Simulation summary

RPBE on r²SCAN geometries run on AuAl2 (space group Fm-3m), Sn migration by the vacancy mechanism, on Al's site, paired with a vacancy of Al (remark: the same calculation in r2SCAN missed its lab check) finished: activation energy of diffusion at a fixed vacancy concentration = 0.53 eV
HSE06-D3(BJ)//r²SCAN+rVV10 with a CCSD(T) cluster correction run on slab of Si(110) whose top-layer atoms are each capped with one H, etch step (*Si)(*SiH)2Si• + Br2(g) → (*Si)(*SiH)2SiBr + Br(g) (the dangling bond taking Br from Br2), lateral cell size: 1.25 nm² (remark: not checked against measurements; without the halogen atom's spin-orbit coupling) finished: reaction energy from separated reactants to separated products = -1.63 eV, reaction energy ΔEr (free reactants to adsorbed products, desorption excluded) = -1.90 eV
rev-vdW-DF2 run on H₂ on Ru(101̄5) + 1.8 chd/nm² precoverage, 1.69 nm² cell, chd: 1,3-cyclohexadiene (remark: an adsorbed state may be short-lived; it may split as it lands) finished: d(H_ads–Ru_surf), shortest = 1.74 Å, r(H–H) within the adsorbate = 0.95 Å
HISS run on Ge vacancy near the SiO₂/Si₀.₅Ge₀.₅(001) interface (Si₀.₅Ge₀.₅ strained to Si), 6.4 Å into Si₀.₅Ge₀.₅ from interface 1, local environment 2 Ge + 2 Si (remark: one site in one model; a nearby site is lower; a lower state of another sort isn't counted; the same calculation in HSE06 missed its lab check) finished: defect transition level (0/-1) above EV of Si₀.₅Ge₀.₅ = 0.40 eV, defect transition level (-1/-2) above EV of Si₀.₅Ge₀.₅ = 0.79 eV
LAK on r²SCAN geometries run on amorphous In-Zn-O with In:Zn = 5:1, O atom (bonded to 3 In; 3.46 Å from the defect) at an O vacancy holding two H (charge 0; as two H on metals; the missing O was bonded to 3 In; nearest metals In at 2.0 Å, In at 2.1 Å, In at 2.2 Å, In at 3.3 Å and Zn at 3.3 Å) (remark: such values missed their lab check; a learned potential made the glass) finished: ¹⁷O C_Q = 3.27 MHz
G0W0@ωB97X-D3(BJ)//ωB97X-D3(BJ) run on gaseous NiH(acac), name: (acetylacetonato)hydridonickel (remark: not checked against measurements) finished: binding energy of occupied level 7, counted from the highest, with levels of like energy grouped = 10.5 eV, binding energy of occupied level 8, counted from the highest, with levels of like energy grouped = 10.7 eV, binding energy of occupied level 9, counted from the highest, with levels of like energy grouped = 10.8 eV, binding energy of occupied level 10, counted from the highest, with levels of like energy grouped = 11.2 eV, binding energy of occupied level 11, counted from the highest, with levels of like energy grouped = 11.7 eV, binding energy of occupied level 12, counted from the highest, with levels of like energy grouped = 11.8 eV
RPBE on r²SCAN geometries run on Ta at an Zr site in a-ZrB₂, unweighted average over sites (remark: not checked against measurements; a learned potential made the glass; some hops differ from the host atom's; sites were chosen for an easy hop of the host's atom) finished: dopant–vacancy pair binding energy, adjacent Zr vacancy, positive if attractive = -0.07 eV, excess activation energy of vacancy-mediated hopping over Zr's own (hop barrier difference less vacancy binding) = 0.89 eV
optB88-vdW//rev-vdW-DF2 run on SiI₃CH₃* → SiI₂CH₃* + I* on the Sc/Si-terminated ScSi(010) surface (lattice constants c < a < b) (remark: the same calculation in rev-vdW-DF2 missed its lab check; it probably has a faster way to split; an earlier saddle may be higher; a reactant or product has no intact minimum) finished: transition-state energy referenced to the vapour-phase reactant = -3.07 eV
HSE run on polar orthorhombic (Pca21) Hf0.5Zr0.5O2 with Y on 12.5% of the cation sites and Mo on 6.25% of the cation sites, stress-free, one quasi-random Hf13Zr13Y4Mo2O64 cell finished: mean static dielectric constant at fixed strain = 25.0, low-frequency dielectric constant along [100], the long axis, at constant strain = 19.7, static dielectric tensor component ε22 at constant strain = 27.5, static dielectric constant along the polar c axis at fixed strain = 27.7
DLPNO-CCSD(T)/CBS//B3LYP-D4 plus ωB97M-V/SMD solvation run on Si nitride Si-N scission by HCl (Si(NH₂)₂F-NHSiH₃ cluster, aqueous phase), with 3 extra water molecules treated explicitly, 1 mol L⁻¹ preassembled etchant, via an associative pathway (remark: this method missed its lab check; the change with temperature is unreliable; probably overstates the barrier, as another protonated group would leave first; another of the molecules may react from a side branch more easily; ωB97M-V's Si-N barriers are far below those from measured etch rates) finished: base-10 logarithm of the per-bond Eyring rate in s⁻¹ at 80 °C and a pre-associated etchant concentration of 1 mol L⁻¹ = 1.1
HSE run on SnZn₂O₄ (space group No. 91), Pdᵢ center (remark: a lower state may be missing; less sure for a partly filled d or f shell; the host's gap may be too narrow; this method missed its lab check) finished: (+4/+3) defect level above the top of the valence band = 0.62 eV, (+4/+3) defect level below the bottom of the conduction band = 2.69 eV, (+3/+2) defect level above the top of the valence band = 1.23 eV, (+3/+2) defect level below the bottom of the conduction band = 2.08 eV, (+2/+1) defect level above the top of the valence band = 1.97 eV, (+2/+1) defect level below the bottom of the conduction band = 1.34 eV
HSE run on AlN, Li_Al–S_N center, charge 0, spin 1/2, about Cs symmetry, nucleus: Al with 4 N at 1.87 to 1.90 Å, 1.9 Å from the atom with the most spin, mean of 2 alike finished: quadrupole coupling constant CQ(²⁷Al) = 5.51 MHz, quadrupole asymmetry parameter = 0.46, N↑ − N↓ in the atom's Voronoi cell = -0.002 electrons, atomic s spin population ρs (PAW sphere) = -0.003 electrons, spin-up minus spin-down p occupation in the atom's PAW sphere = -0.005 electrons, Nd↑ − Nd↓ in the atom's PAW sphere = 0.004 electrons
RPBE on rescaled r²SCAN geometries run on ScAl (space group Pm-3m), free-standing 3.02 nm thick (111) film, 31 atomic layers, both faces Al-terminated, 300 K, current along [1-21] (remark: not checked against measurements) finished: width-normalised ballistic conductance for a chemical potential shift of -0.2 eV = 10.2 G₀/nm, width-normalised ballistic conductance for a chemical potential shift of -0.1 eV = 9.70 G₀/nm, width-normalised ballistic conductance for a chemical potential shift of +0.1 eV = 10.8 G₀/nm, width-normalised ballistic conductance for a chemical potential shift of +0.2 eV = 12.1 G₀/nm
rev-vdW-DF2 run on SiH3 adsorbed on Ni/Si-terminated NiSi(111) precovered with 1.9 (EtCp) per nm², 1.54 nm² cell (remark: this method missed its lab check on clean surfaces) finished: formation energy relative to SiH₄(g) and H₂(g) = -0.86 eV
r²SCAN+rVV10 run on Ir(111), with a quarter layer of O in fcc hollows (2×2), band of the symmetric C-H stretch of CH3 bonded to Pt (3 modes per cell) at the reacting site after the step Pt(MeCp)Me3 → C9H15Pt* + H* (Pt(MeCp)Me3 dissociates at a C-H bond of the ring's methyl), 1.0 nm² cell (remark: the product may have lower forms) finished: mean bond length ⟨r⟩ of the stretching bonds = 1.092 Å, bond-projected interatomic force constant in Cartesian coordinates = 30.5 eV/Å²
HISS run on interstitial carbon close to the interface of nitridated SiO₂ on the polar faces of 4H-SiC, 0.6 Å into the amorphous SiO2 from interface 2, the C face, (000-1), of 4H-SiC against nitrided SiO2, bonded to 1 C + 3 Si at charge +2, bonded to 1 C + 2 Si at charge -4 (remark: one site in one model; includes a wider rearrangement of the stack; the defect moves or rebonds away from this site; its depth differs with its charge; the same calculation in HSE06 missed its lab check) finished: effective correlation energy U for defect charge q = 0 = 3.02 eV
RPBE//r²SCAN+rVV10 run on Al₂O₃ (amorphous, initially bare) after 2-for-1 substitution of F for O at 7.2 O sites per square nanometer, reaction O(surface) + 2 HF(g) → 2 F(surface) + H2O(g), in-plane supercell area: 1.11 nm2 (remark: not checked against measurements; a rebuilt layer, which a real surface needn't reach; one patch of a glass that a learned potential made; the slab may be too thin) finished: average ΔE of reaction over the coverage range from 5.4 per nm² to the present coverage = -0.73 eV
HSE06 (relaxed in HSE06) + transition-state theory with r²SCAN prefactors run on a-InGaZnO₄ (cooled at 3 K/ps) with interstitial O, avg. over sites (remark: a learned potential made the glass; not checked against measurements; it may sooner change its charge at most sites; a lower hop is often missed) finished: decimal logarithm of the lowest-barrier hop rate per second for the O–O dimer bond shifting to another pair of O, charge 0, at 100 °C = -4.6, decimal logarithm of the lowest-barrier hop rate per second for the O–O dimer bond shifting to another pair of O, charge 0, at 250 °C = 0.5, decimal logarithm of the lowest-barrier hop rate per second for the O–O dimer bond shifting to another pair of O, charge 0, at 400 °C = 3.3
r²SCAN ΔSCF on r²SCAN+rVV10 geometries run on α-cristobalite SiO2(101) with 4.9 single silanols per nm², Ru atom (in a molecule with no bond to the surface; bonded to 8 C) of intact adsorbed RuCpEt(CO)2, coverage 0.61 per nm² (remark: not checked against measurements; less sure for a transition metal in a compound) finished: core-level Ru 3d5/2 binding-energy shift (relative to Ru bonded to 8 C in gaseous RuCpEt(CO)2) = 0.27 eV, initial-state part of the Ru 3d5/2 shift (relative to Ru bonded to 8 C in gaseous RuCpEt(CO)2) = 0.92 eV, final-state (screening) part of the Ru 3d5/2 shift (relative to Ru bonded to 8 C in gaseous RuCpEt(CO)2) = -0.65 eV
HSE run on BN (space group F-43m), N on B's site, net spin 1 μB at charge -1 and 0 μB at charge -2, in a metastable form at charge -1 (remark: such values missed their lab check) finished: reorganisation energy λ for q = -1, starting at the q = -2 equilibrium geometry = 0.72 eV, mean number of phonons emitted (Huang–Rhys factor) on relaxing in charge state -1 from the charge -2 geometry = 8.7, accepting-mode phonon energy ħΩ for charge state -1, along the -1/-2 configuration coordinate = 73 meV, reorganisation energy λ for q = -2, starting at the q = -1 equilibrium geometry = 0.89 eV, mean number of phonons emitted (Huang–Rhys factor) on relaxing in charge state -2 from the charge -1 geometry = 9.9, accepting-mode phonon energy ħΩ for charge state -2, along the -1/-2 configuration coordinate = 83 meV
rev-vdW-DF2 run on AlH3(N(CH3)3) adsorbed on Mo(110) precovered with 2.3 acac per nm², 1.75 nm² cell, acac: acetylacetonate (remark: it may split as it lands; the layer has a lower arrangement that the search missed) finished: net charge of the adsorbed species by Bader analysis = 0.00 e, work function shift upon adsorption = -0.83 eV, maximum harmonic vibrational wavenumber of the adsorbate = 3062 1/cm
r²SCAN+rVV10//rev-vdW-DF2 run on the reaction AlH(CH3)Cl* → AlH(CH3)* + Cl* on Al-terminated NiAl(100) (remark: this method puts whole depositions too far uphill) finished: ΔrE for separately adsorbed species = -0.30 eV
HSE run on β-Ga₂O₃ (space group No. 12), Hf_Ga–V_O center, on a 6-coordinated Ga (⟨Ga–O⟩ = 2.00 Å) and a 4-coordinated O (⟨O–Ga⟩ = 2.01 Å), M = 1 μB (q = +2) and 0 μB (q = +1), metastable structure at q = +2, +1 (remark: one charge is never the lowest (negative U); the pair isn't bound at some charges; such values missed their lab check) finished: reorganisation energy λ for q = +2, starting at the q = +1 equilibrium geometry = 1.22 eV, mean number of phonons emitted (Huang–Rhys factor) on relaxing in charge state +2 from the charge +1 geometry = 45, accepting-mode phonon energy ħΩ for charge state +2, along the +2/+1 configuration coordinate = 22 meV, reorganisation energy λ for q = +1, starting at the q = +2 equilibrium geometry = 1.22 eV, mean number of phonons emitted (Huang–Rhys factor) on relaxing in charge state +1 from the charge +2 geometry = 40, accepting-mode phonon energy ħΩ for charge state +1, along the +2/+1 configuration coordinate = 26 meV
ωB97M-V//ωB97X-D3(BJ) run on gas-phase reaction between SiH(CH₃)₃ and CF₃ yielding SiH(CH₂)(CH₃)₂ and CHF₃ by abstraction finished: Eckart tunnelling factor κ at 100 °C for the highest TS = 8.7, Eckart tunnelling factor κ at 200 °C for the highest TS = 3.7, Eckart tunnelling factor κ at 300 °C for the highest TS = 2.5, Eckart tunnelling factor κ at 400 °C for the highest TS = 1.9